Simulation summary

(100)-oriented tetragonal YPd₃Au₄ surface in #139, 6.1 Å thin film
functional: DFT (PBEsol)
remark: doubtful
density of states within about 0.2 eV of the Fermi level: 0.433 states/eV per atom